[PET-OMat-S (machine-learned potential)] CuAgAl2Se2Te2 in P1, triclinic: formation energy = -0.47 eV per atom
[LDA] RbBiSTe in R3m, rhombohedral (remark: doubtful): hole mass (harmonic mean over directions) = 0.804 m_e
[PBEsol] Lu4Si3GeS4 in I-42m, tetragonal: volume = 18.4 Å³ per atom
[r²SCAN+D3(BJ)-ATM] Rb2KTeH in P4/mmm, tetragonal: hole mass (harmonic mean over directions) = 0.809 m_e
[LDA] K2NaP in F-43m, cubic: volume = 24.7 Å³ per atom
[PBEsol] RbTlS5 in Cm, monoclinic: transverse speed of sound in a polycrystal = 1.363 km/s, elastic Debye temperature = 149.8 K
[LAK] SnTi2O in Cmmm: formation energy = -1.20 eV per atom
[PBEsol] wolframite InTaO4, +1% biaxial (001) strain at constant perpendicular cell length: energy relative to the unstrained cell = 2.979 meV/atom, mean in-plane stress, positive in tension = 3.862 GPa
[EAM (force field)] TiNiCu2 in P4/nmm, tetragonal (remark: doubtful: it relaxed to a cell whose proportions differ from the given one's by over 8%): volume = 13.3 Å³ per atom
[r²SCAN-L] Ga4PN2Sb in P-4m2, tetragonal: volume = 17.3 Å³ per atom
[HSE06] Ga2Al2P3Sb in Cmm2, orthorhombic: highest zone-centre vibration of the computed cell = 415.5 cm⁻¹
[HSE06] In2B2PSbAs2 in Pm (remark: doubtful: it relaxed to a cell whose proportions differ from the given one's by over 8%): volume = 20.8 Å³ per atom
[optB88-vdW] MgSc2HfN4 in P2/m, monoclinic (remark: doubtful: it includes the strain energy of another functional's geometry): formation energy = -1.94 eV per atom
[HSE06] AgPbP in R3m, rhombohedral: theoretical smallest direct gap = 1.082 eV
[r²SCAN+D3(BJ)+SOC] In3As2 in R-3m, rhombohedral: density of states within about 0.2 eV of the Fermi level = 0.291 states/eV per atom
[HSE06] InAlGa2P4 in Amm2, orthorhombic: volume = 21.7 Å³ per atom
[r2SCAN] MoWTi2Si2Ge6 in C2: formation energy = -0.20 eV per atom
[PBEsol] BaAl2O4 in C2, monoclinic, uniaxially strained by -3.6% along [001], zero transverse strain (remark: doubtful): shortest distance from Ba to its first shell of neighbours = 2.657 Å
[PBEsol] Pd3InSnSe2 in R-3m, rhombohedral: bulk modulus = 81 GPa
[r2SCAN] rock salt LaO, biaxially strained by +1.5% in the (001) plane (remark: doubtful): phonon-limited resistivity at 300 K = 42.6 μΩ cm; vs experiment: unstrained LaO (NaCl type, Fm-3m): resistivity = 270 μΩ cm (300 K)
[r2SCAN] Cs2CaCd2Se4 in C2/m, monoclinic, biaxially strained by -1% in the (010) plane: energy relative to the unstrained cell = 0.965 meV/atom, mean in-plane stress, positive in tension = -0.484 GPa
[MACE-MPA-0 (machine-learned potential)] Eu2FeH6 in Fm-3m, cubic (remark: without LO-TO splitting): highest zone-center phonon = 1614 cm⁻¹
[HSE06] ordered Mg0.2Zn0.8Te in I-4m2, tetragonal: theoretical band gap = 2.34 eV
[HSE06] HgGa4P4Se in R3m, rhombohedral, biaxially strained by +0.75% in the (0001) plane: theoretical band gap = 1.63 eV
[r2SCAN] Zr2MoC2N in P-3m1, trigonal: formation energy = -1.04 eV per atom
[PBEsol] Ag2GeSiSe4 in Fmm2 (remark: without LO-TO splitting): highest zone-center phonon = 409 cm⁻¹
[PBEsol] ordered AlAs0.5Sb0.5 in I-42d, tetragonal, biaxially strained by -1.2% in the (001) plane: volume = 25.6 Å³ per atom
[HSE03] SrAuIn2Ge in I4mm, tetragonal, +0.5% strain applied along the [110] axis: volume = 24.9 Å³ per atom
[PET-OMat-S (machine-learned potential)] V4GePN2 in P-6m2, hexagonal: volume = 11.4 Å³ per atom
[LDA] Zr3RuAl3Sn2 in P-62m: density of states within about 0.2 eV of the Fermi level = 0.622 states/eV per atom
[r2SCAN] CuPtCd4 in P4/mmm, tetragonal: volume = 20.9 Å³ per atom
[PBEsol] ordered HfAs0.5P0.5 in R3m, rhombohedral: density of states within about 0.2 eV of the Fermi level = 0.141 states/eV per atom, shear modulus (Hill average) = 85.33 GPa, Young's modulus (Hill average) = 214.1 GPa, elastic constant C11 = 229.3 GPa, elastic constant C12 = 84.64 GPa, elastic constant C13 = 109.9 GPa